Simulation summary

- Ti-Cr-Zn compound Ti₄CrZn₃ (#123): r2SCAN (remark: With all its spins parallel, the crystal lies 38 meV per spin above this order in r2SCAN, which is far more than in the model. So its spins don't follow the model, and none of these values can be relied on) average spin moment ms per Cr site including the moments it induces 1.05 μB
- Tl₂Pb₂O₃ (thallium lead oxide) (#15): r2SCAN shifted to the HSE06 gap RI at 589 nm (vibration direction 17° from a) 2.69, n (E ∥ b, λ = 589 nm) 2.92, n (λ = 589 nm, E at 11° to c) 2.98
- K₂PuHfS₄ (potassium plutonium hafnium sulfide) (#10): r2SCAN principal component of the electric field gradient at the hafnium site -8.29 ×10²¹ V/m², electric field gradient asymmetry η at the hafnium nucleus 0.20, absolute value of eQV_zz/h at the hafnium nucleus 675 MHz, highest pure quadrupole resonance frequency of hafnium 144 MHz
- V₂Rh₅Si (vanadium rhodium silicide) (#55): r2SCAN shortest Rh–Si bond length 2.43 Å, shortest V–Rh bond length 2.56 Å